Calculated properties

[LDA] lead cadmium iodide (Pb₂CdI₆) (space group P-31m) (remark: doubtful: it includes the strain energy of another functional's geometry): formation enthalpy = -0.91 eV/atom
[TM] cesium neptunium copper sulfide (CsNpCuS₃) (space group Cmcm): largest atomic spin magnetic moment = 3.141 μ_B
[r2SCAN+SOC] titanium selenide (Ti₃Se) (space group I-4), (110) facet, film 14.2 angstroms in thickness: electronic density of states near the Fermi level (within about 0.2 eV) = 0.926 states/eV per atom
[WC] Nb6WPt (space group I4/mmm), (100) surface, 11.4 Å film: electronic density of states near the Fermi level (within about 0.2 eV) = 1.010 states/eV per atom
[r2SCAN] A15 PdV₃: lattice parameter along the a axis = 4.781 Å [lab value: a = 4.816 Å (Cr3Si type)]
[HSE06] LaYAgCu (space group F-43m), (110) surface, 7.6 Å film: electronic density of states near the Fermi level (within about 0.2 eV) = 0.803 states/eV per atom
[LDA] Hf-Ru-Rh compound Hf₅RuRh₄ (space group P4/mmm), (110) facet, film 9.3 angstroms in thickness (remark: doubtful: it includes the strain energy of another functional's geometry): specific surface energy = 2.10 J/m2
[r2SCAN] hafnium thallium carbide (Hf₂TlC) (space group P6₃/mmc): lattice parameter along the a axis = 3.333 Å, unit cell dimension c = 14.76 Å, ρ = 13.40 g/cm³, avg. NN distance rNN = 2.489 Å, shortest interatomic distance = 2.271 Å [lab value: a = 3.32, c = 14.63 Å (Cr2AlC type (H-phase)), density = 13.65 g/cm³ (M2AX (211 MAX phase), theoretical density from lattice parameters)]
[r2SCAN] La-Au compound LaAu₄ (space group I4/mmm), (001) facet, film 7.2 angstroms in thickness: specific surface energy = 0.85 J/m2
[PET-OMat-S (machine-learned potential)] barium germanide (BaGe₆) (space group P2₁/m), neutral B interstitial, Ba-rich environment, 28 atoms per supercell: formation energy E_f = 1.83 eV
[r2SCAN] ThSe, (110) film, about 10 Å thick, with Y for the outermost Th: electronic density of states near the Fermi level (within about 0.2 eV) = 0.601 states/eV per atom
[vdW-DF] Ta2Co3Ni3Al4 (space group I4/mmm) (remark: doubtful: the average over energy may be far from the value at the Fermi level itself, and can even change the other way): electronic density of states near the Fermi level (within about 0.4 eV) = 0.667 states/eV per atom
[vdW-DF2] magnesium cadmium telluride (MgCd₅Te₆) (space group Cm), (010) facet, film 13.7 angstroms in thickness: electron affinity (EA) = 4.45 eV
[r2SCAN] As₂GaIn₂P (space group P3m1), Pb substituting for In (site 3 of 4), sublattice concentration 1/12: lattice parameter along the a axis = 4.195 Å, average bond length at the dopant site (4 nearest neighbors) = 2.678 Å, relative change in mean atomic volume = 1.535 %
[PBEsol] La-Ni-Ga compound La₂Ni₂Ga (space group C2/c), (100) facet, film 13.6 angstroms in thickness: electronic density of states near the Fermi level (within about 0.2 eV) = 0.759 states/eV per atom
[PBEsol] AsCuOPd(100) (space group P4/nmm), film 3.9 angstroms in thickness: specific surface energy = 0.66 J/m2
[r2SCAN] Hf-Fe-In compound Hf₂FeIn (space group P4/mmm): lattice parameter along the a axis = 3.040 Å, unit cell dimension c = 7.991 Å, ρ = 11.87 g/cm³, avg. NN distance rNN = 2.777 Å, shortest interatomic distance = 2.689 Å
[optB88-vdW] ordered Hf₀.₁₂₅Zr₀.₈₇₅N (space group C2/m), C substituting for N (site 4 of 4), sublattice concentration 1/24: electronic density of states near the Fermi level (within about 0.4 eV) = 0.323 states/eV per atom
[r2SCAN+SOC] Mg-Rh-Bi compound Mg₆RhBi₂ (space group P-62m), (10-10) facet, film 7.0 angstroms in thickness: theoretical electronic band gap = 0.00 eV
[r2SCAN] Ca-Ag-Ga compound Ca₆AgGa₅ (space group Cmmm), (010) facet, film 15.3 angstroms in thickness (remark: doubtful: it includes the strain energy of another functional's geometry): specific surface energy = 0.74 J/m2
[PBEsol] magnesium manganese oxide (Mg₃MnO₄) (space group I4/mmm), (100) facet, film 8.5 angstroms in thickness (remark: not the ground state): specific surface energy = 0.88 J/m2
[r2SCAN+rVV10] cobalt phosphosulphide (CoPS) (space group Pmn2₁), neutral P-site vacancy, calculated in a cell of 24 atoms: theoretical energy of the lowest unoccupied state relative to the highest occupied state = 0.000 eV
[MACE-MPA-0 (machine-learned potential)] Cs-Hg compound CsHg (space group P-1), Cd substituting for Hg (9-fold site), sublattice concentration 1/16: substitutional energy = 0.40 eV
[WC] La3BiSe2 (space group P-3m1), S substituting for Se, 1 in 8: electronic density of states near the Fermi level (within about 0.4 eV) = 0.510 states/eV per atom